## a 3-atom Au cluster on bare rutile TiO2(110), lowest form found, unreacted with the surface
rev-vdW-DF2 results
remark: the same calculation in r2SCAN+rVV10 missed its lab check; depends on the slab's thickness
E_b = [n E_adatom/slab − E_cluster/slab − (n − 1) E_slab]/n: 1.28 eV
energy cost of splitting off one atom as an isolated adatom: 1.33 eV
formation energy per atom relative to the bulk metal: 1.33 eV
E_b/n relative to isolated gas-phase atoms (positive = bound): 2.04 eV

## CuAl2 (space group I4/mcm), Y on Al's site
RPBE on r2SCAN geometries results
remark: not checked against measurements
heat of solution of yttrium (references: bulk Y and bulk Al): -0.63 eV

## boron interfacial diffusion at the coincidence-lattice interface of Cu(111) against Ta-terminated WC-type TaN(0001), 4:3 heterointerface supercell, azimuthal angle 30°, misfit strain of -0.6% and -0.6% accommodated in TaN
DFT-r2SCAN results
remark: this method missed its lab check; an idealized interface; may depend on the cell's width
activation energy for migration of interstitial B along [1̄01]: 0.45 eV
activation energy for migration of interstitial B along [12̄1]: 0.45 eV

## a single Zn adatom on two layers of pseudomorphic Zn on Cu(100)
r2SCAN+rVV10 results
remark: the adatom is metastable, as it's lower once it enters or rearranges the surface; the adatom is partly embedded, or the surface buckles under it; the added element's arrangement is assumed
distance to the closest Zn atom at the energetically most favorable site: 2.46 Å
Δz from the clean surface's topmost atom, at the most stable binding site: 1.35 Å
Bader charge at the lowest-energy site: 0.02 e
magnitude of the Hirshfeld atomic spin population N↑ − N↓ of the adatom at the minimum-energy site: 0.00 μ_B

## amorphous In-Ga-Zn-O (In:Ga:Zn = 1:1:4), O atom (bonded to 2 In and 2 Zn; 3.44 Å from the defect) at an O vacancy holding one H (charge -1; as H on metal; the missing O was bonded to 1 In and 2 Zn; nearest metals Zn at 1.6 Å, Zn at 1.8 Å, In at 1.8 Å, Zn at 2.8 Å and In at 2.9 Å)
DFT-r2SCAN results
remark: such values missed their lab check; a learned potential made the glass; metals trap two of the electrons, and in HSE06 such forms are almost never as stable as charge +1
¹⁷O quadrupolar coupling constant C_Q: -3.24 MHz
quadrupolar asymmetry: 0.64

## the reaction Al(CH3)2Cl2* + RuCl(CO)3* → Ru(CH3)Cl(CO)3* + Al(CH3)Cl2* on Al/Ru-terminated RuAl(110)
rev-vdW-DF2 results
remark: this method puts whole depositions too far uphill; a bond is so stretched that an adsorbate may be little more than its pieces
ΔE of reaction with adsorbates at infinite separation: -0.40 eV

## alpha-quartz SiO₂ (space group P3₂21), substitutional zirconium on the silicon site neighboring interstitial oxygen (Zr_Si–Oᵢ), spin state with total moment 0 μB for defect charge 0 and 1 μB for defect charge -1
DFT-r2SCAN results
remark: a lower electronic state was found; from an extrapolated curve; such values missed their lab check
structural relaxation energy of the q = -1 state from the atomic positions of the q = 0 state: 4.52 eV
dimensionless Huang–Rhys coupling constant S for the defect relaxing in charge state -1 from its charge 0 geometry: 92

## interstitial H atom near the interface of a GeO₂ layer on Ge(001), 2.5 Å into the Ge from interface 2, bonded to 1 O at charge +1, bonded to 1 Ge at charge -1
DFT-HSE06 results
remark: one site in one model
total spin magnetisation in charge state -1: 0.00 μ_B
shortest interatomic distance from the H atom to a bonded neighbour, Ge, charge state -1: 1.527 Å
IAO charge on the hydrogen atom (q = -1): -0.03 e

## hydroxylated m-HfO₂(001) with 7.6 bridging OH per nm², reaction O-TaCl4* + H2O → O-TaCl3(OH)* + HCl (co-reactant's ligand exchange; following O-H* + TaCl5 → O-TaCl4* + HCl; the grafted Ta is bonded to two O of the surface), periodic cell with a 1.06 nm² cross section
rev-vdW-DF2//r2SCAN+rVV10 results
remark: r2SCAN+rVV10 missed its lab check on barriers; a higher saddle may lie on the way; the barrier may be largely the molecule's release from another site
activation energy E_a measured from the adsorbed state: 1.13 eV
ΔE‡ relative to separated reactants: 0.05 eV
reverse barrier from an intermediate: 0.42 eV

## hydroxyl-terminated β-Ga₂O₃(010), 5.8 terminal OH and 5.8 bridging OH per nm², reaction O-H* + AlCl3 → O-AlCl2* + HCl (first ligand exchange), 1.37 nm² slab cell
r2SCAN+rVV10 results
d(Al-O) of the new bond, product: 1.73 Å

## amorphous In-Zn-O with In:Zn = 1:3, O atom (bonded to 4 Zn; 3.29 Å from the defect) at an O vacancy holding one H (charge +1; as H on metal; the missing O was bonded to 4 Zn; nearest metals Zn at 1.9 Å, Zn at 2.0 Å, Zn at 2.0 Å, Zn at 3.0 Å and Zn at 3.5 Å)
HSE06 on r2SCAN geometries results
remark: such values missed their lab check; a learned potential made the glass
¹⁷O quadrupolar coupling constant C_Q: 1.45 MHz

## breaking of the silicon–oxygen bond of Si(OSiH₃)(OH)F-OSiH₃, a cluster mimicking SiO₂, by the F⁻ anion with the NH₄⁺ cation in water, associative reaction path, 1 M etchant as a preformed complex, 3 added explicit waters
PBE0-D3(BJ)/SMD//B3LYP-D4 results
remark: this method missed its lab check
free energy of the pre-reaction complex with respect to the isolated reactants at 25 °C: 12.2 kJ mol⁻¹
ΔG for forming the first intermediate, an adduct, from the separate reactants at 25 °C: 7.7 kJ mol⁻¹
G(INT2, adduct) − G(separated reactants) at 25 °C: 66.8 kJ mol⁻¹
relative Gibbs energy of TS3 (Si-O scission, 25 °C, separated reactants = 0): 68.9 kJ mol⁻¹
free energy of the product complex with respect to the isolated reactants at 25 °C: 16.2 kJ mol⁻¹

## ordered Hf₀.₅Zr₀.₅O₂ (space group P2₁), substitutional gadolinium on the hafnium site (Gd_Hf), alloy with ordered site occupancies
r2SCAN with HSE06 band edges results
remark: the carriers may be the host's own; a charge may not be stable; this method missed its lab check
highest stable charge state: 1 e

## hafnon (HfSiO₄), substitutional fluorine on the oxygen site neighboring a missing oxygen atom (F_O–v_O), defect charge +3, C1 point symmetry
DFT-r2SCAN results
defect bond length d_F-Hf (shortest): 2.078 Å
net spin magnetic moment: 0 μ_B

## otherwise H-passivated Si(001)-2×1 surface, reaction SiH3* → SiH* + H2(g) (elimination from an adsorbed fragment; the group's H leaves with one of its own H atoms) at the two atoms of one dimer (Si-SiH3 and Si-H), 2.36 nm² slab cell
ωB97M-V//r2SCAN+rVV10 results
remark: not checked against measurements
highest minimum-to-saddle barrier: 2.22 eV
barrier of the reverse reaction, largest rise from a local minimum to a saddle point: 0.17 eV

## oxidation of SiF₃-SiH₃ (a cluster analogue of silicon) at its Si-Si linkage by H₂O₂ plus HCl in aqueous media, microsolvated by 3 additional waters, 1 M etchant with its components preassociated, oxidation via a stepwise route
LC-ωPBE-D3(BJ)/SMD//B3LYP-D4 results
remark: this method missed its lab check; the change with temperature is unreliable
common logarithm of the transition-state theory (TST) rate per bond per second with 1 molar pre-associated etchant at 80 °C: 0.1